Simulation summary

Crystal  Symmetry  System  Functional  E$_{form}$ [eV]
SrCaY4S8  R3m  neutral S vacancy (next to 1 Ca, 1 Sr and 2 Y), 28-atom cell, from the pure elements  PBEsol  4.5
Li2MgGeTe4  I-4  neutral Li vacancy (site 2 of 2), 32-atom cell, from the pure elements  r²SCAN  2.8